DFT results

| Formula | Symmetry | Case | Functional | Remark | Result |
|---|---|---|---|---|---|
| orthorhombic scandium molybdate | - | Cl dopant on an O site (Cl<sub>O</sub>), on the 8d position, fractional coordinates 0.17, 0.36, 0.2 | HSE06 | - | (+/0) thermodynamic transition level above the valence band edge 3.85 eV; (+/0) thermodynamic transition level below the conduction band edge 1.29 eV |
| ordered Sc<sub>2</sub>Se<sub>0.5</sub>S<sub>2.5</sub> | C2/m | Se vacancy (V<sub>Se</sub>) | r2SCAN with HSE06 band edges | further charges may be stable | (2+/+) thermodynamic transition level above the valence band edge 0.92 eV; (2+/+) thermodynamic transition level below the conduction band edge 0.07 eV; (+/0) thermodynamic transition level above the valence band edge 0.97 eV; (+/0) thermodynamic transition level below the conduction band edge 0.02 eV |
| sodium silicide | C2/c | Si vacancy (V<sub>Si</sub>), 8f site at (0.06, 0.2, 0.69) | HSE06 | - | (2+/+) thermodynamic transition level above the valence band edge 0.23 eV; (2+/+) thermodynamic transition level below the conduction band edge 1.45 eV; (+/0) thermodynamic transition level above the valence band edge 0.66 eV; (+/0) thermodynamic transition level below the conduction band edge 1.02 eV; (0/−) thermodynamic transition level above the valence band edge 1.43 eV; (0/−) thermodynamic transition level below the conduction band edge 0.25 eV |
| SrSc<sub>2</sub>S<sub>4</sub> | Pnma | Sc interstitial (Sc<sub>i</sub>) | HSE06 | further charges may be stable | (3+/2+) thermodynamic transition level above the valence band edge 1.50 eV; (3+/2+) thermodynamic transition level below the conduction band edge 0.83 eV; (2+/+) thermodynamic transition level above the valence band edge 2.20 eV; (2+/+) thermodynamic transition level below the conduction band edge 0.13 eV |
| Y<sub>6</sub>SeO<sub>12</sub> | R-3 | O interstitial (O<sub>i</sub>) | DD-RSH-CAM | further charges may be stable | (+/0) thermodynamic transition level above the valence band edge 1.49 eV; (+/0) thermodynamic transition level below the conduction band edge 3.94 eV; (0/2−) thermodynamic transition level above the valence band edge 3.20 eV; (0/2−) thermodynamic transition level below the conduction band edge 2.22 eV |
| SrCa3Te4 | Cmmm | interstitial Sr | r2SCAN+rVV10 with HSE06 band edges | further charges may be stable | (2+/+) thermodynamic transition level above the valence band edge 2.14 eV; (2+/+) thermodynamic transition level below the conduction band edge 0.17 eV; (+/0) thermodynamic transition level above the valence band edge 2.27 eV; (+/0) thermodynamic transition level below the conduction band edge 0.04 eV |
| NiAs-type MgTe | P63/mmc | F on Te's site | DD-RSH-CAM | - | (+/0) thermodynamic transition level above the valence band edge 1.66 eV; (+/0) thermodynamic transition level below the conduction band edge 0.01 eV |
| yttrium orthoaluminate | Pnma | N dopant on an O site (N<sub>O</sub>), on the 8d position, fractional coordinates 0.21, 0.54, 0.71 | HSE06 | further charges may be stable | (3+/0) thermodynamic transition level above the valence band edge 1.50 eV; (3+/0) thermodynamic transition level below the conduction band edge 5.93 eV; (0/−) thermodynamic transition level above the valence band edge 2.36 eV; (0/−) thermodynamic transition level below the conduction band edge 5.07 eV |